We ran PBEsol+D3(BJ) on Te3SeO8 in Ama2, #40 (remark: doubtful: it includes the strain energy of another functional's geometry) and found that its mixing energy relative to SeO2 and TeO2 in the P42/mbc structure is -2.443 meV per atom. We ran PBEsol+D3(BJ) on Te5Se3O16 in Pm, #6 (remark: doubtful: it includes the strain energy of another functional's geometry) and found that its mixing energy relative to SeO2 and TeO2 in the P42/mbc structure is -12.29 meV per atom.